crystal; system; theory; remark; result
gaseous HfCl3(hmds); name: (bis(trimethylsilyl)amido)trichlorohafnium; ωB97X-D3(BJ); -; "center-to-ligand d_min(Hf–Cl) 2.333 angstrom; longest centre–ligand distance r_max(Hf–Cl) 2.355 angstrom; distance between Hf and N 1.991 angstrom; minimum Cl-Hf-Cl angle 103 degrees; max. bond angle Cl-Hf-Cl 118 degrees; smallest ∠(Cl–Hf–N) 106 degrees"
hexagonal GaN; defect pair of Si incorporated on the Ga sublattice and Be incorporated on the Ga sublattice (Si_{Ga}–Be_{Ga}), charge 0, Cs symmetry, local vibrational mode: the 4th highest of 9, in a phonon gap; r2SCAN; its lab check passed, but had no case like this; "harm. freq. 489 1/cm; wavenumber ν̃ in the harmonic approximation (Si-30 replacing Si-28 on the defect's Si site) 488 1/cm"
O vacancy near the amorphous Al2O3/β-Ga2O3(-201) interface; interface 1, depth 3.1 Å into a-Al2O3, 3 aluminum neighbors; r2SCAN; "one site in one model; one charge is only metastable; the same calculation in HSE06 missed its lab check"; ε(+1/0) above the β-Ga2O3 valence band maximum 3.48 eV
dissociation SiH4* → SiH3* + H* on the mixed Ru/Si-terminated RuSi(110) surface (CsCl structure) precovered with 3.1 PF3 per nm²; 0.97 nm² surface supercell; optB88-vdW//rev-vdW-DF2; the same calculation in rev-vdW-DF2 missed its lab check on clean surfaces' barriers; "ETS − EIS, with the adsorbed reactant as initial state 0.30 eV; reverse barrier height, Eb,rev, from products at infinite separation on the surface 0.48 eV; ETS − E(gas-phase reactant) -0.81 eV; TS energy shift, covered minus clean surface, gas-referenced 0.20 eV"
hydroxylated m-HfO2(-111) slab with 2.3 singly coordinated and 2.3 bridge-bonded OH groups per nm² of surface; "C atom (in C4H10Ga; bonded to 3 H and C; 1.4 Å above the adsorbate-free surface's top heavy atom) of the adsorbed product of the step O-H* + GaEt3 → O-GaEt2* + C2H6, 0.76 nm⁻² coverage"; HSE06 ΔSCF on r²SCAN+rVV10 geometries; "not checked against measurements; the product may have lower forms"; carbon 1s core-electron binding energy shift (ΔCEBE) relative to the C site bonded to 3 H and one C in gaseous Ga(C2H5)3 -0.54 eV
OH-terminated anatase TiO2(001) (4.7 terminal OH nm⁻²); "Si atom (in H2ISi; bonded to 2 H and I, and to O of the surface) of reacted SiH2I2 (split into H2ISi (on O) and I (on Ti)), 0.78 nm⁻² coverage"; PBEsol ΔSCF on r²SCAN+rVV10 geometries; "not checked against measurements; the real surface's full reconstruction is left out; other products may be lower"; chemical shift of the silicon 2p3/2 binding energy relative to Si with 2 H and 2 I neighbours in SiH2I2 vapour -1.35 eV
CH3CH2CH3* → CH3CH2CH2* + H* on the Al-terminated Ni2Al3(10-11) surface; -; rev-vdW-DF2; -; "r(C···H) of the scissile bond in the transition structure 1.49 angstrom; imaginary frequency of the transition state (magnitude, rigid slab) 1268 1/cm; Bader charge on the adsorbate in the transition state (net) -0.75 e; ZPE correction to the forward barrier -0.17 eV"
amorphous indium gallium zinc oxide with an atomic ratio of In:Ga:Zn = 1:2:1; "O atom (bonded to 2 Ga and 1 Zn; 3.36 Å from the defect) at interstitial H (charge +1; as a hydroxyl; nearest metals Ga at 2.3 Å, Ga at 2.6 Å, In at 2.7 Å, Ga at 2.8 Å and In at 3.0 Å)"; r2SCAN; "not checked against measurements; a learned potential made the glass; without the cell's charged background, about 0.2 eV higher per unit of positive charge; with the core hole its sign may differ"; "initial-state O 1s core-level binding energy shift relative to the O average in the defect-free film -0.03 eV; ΔEB(O 1s, initial state) with respect to the same site in the defect-free cell 0.10 eV"
amorphous indium gallium zinc oxide with an atomic ratio of In:Ga:Zn = 5:1:6; "O atom (bonded to 1 In, 1 Ga and 2 Zn; to 1 In, 1 Ga and 1 Zn without the defect; 2.50 Å from the defect) at an O vacancy (charge +2; the missing O was bonded to 4 Zn; nearest metals Zn at 2.0 Å, Zn at 2.1 Å, Zn at 2.1 Å, Zn at 2.3 Å and Ga at 3.3 Å)"; r2SCAN; "such values missed their lab check; a learned potential made the glass"; "C_Q (e²qQ/h) of ¹⁷O -2.59 MHz; EFG asymmetry parameter η 0.86"
interfacial diffusion of O at the Ir(111)/TaN(0001) coincidence interface with N-terminated WC-type TaN; near-coincidence 16:13 cell, rotated through 13.9°, TaN layer under 2.7% and 2.7% in-plane strain; r2SCAN; "this method missed its lab check; an idealized interface; metastable, as the host can rebuild around the defect; some host atoms leave their sites in the lowest form"; "activation energy for diffusion along [-101] (including any defect formation energy) 1.67 eV; activation energy for diffusion along [1-21] (including any defect formation energy) 1.67 eV; activation energy in the easiest direction minus the bulk value -1.19 eV; Qgb − Qv + E_seg (minimum over directions, E_seg < 0 for segregation) -3.46 eV"
substitutional Si on the S site in freestanding GaS monolayer; -; r²SCAN+rVV10; not checked against measurements; formation energy when neutral (from diamond-structure Si and α-S) 3.59 eV
Mn on free-standing pristine 1L 1H-WSe2 under +6% biaxial strain (tensile); -; HSE06+rVV10 on r²SCAN+rVV10 geometries; "not checked against measurements; assumes that the spin changes freely"; energy barrier for passing through the monolayer from its lowest-energy site 0.96 eV